First-principles data

Q: What does HSE06+D3 give for tetragonal CsAuCl3 perovskite in I4/mmm?
A: The computed Eg^dir is 1.43 eV.

Q: What does rev-vdW-DF2 give for EuF3 in Pnma?
A: The Eu spin moment is 5.94 μB.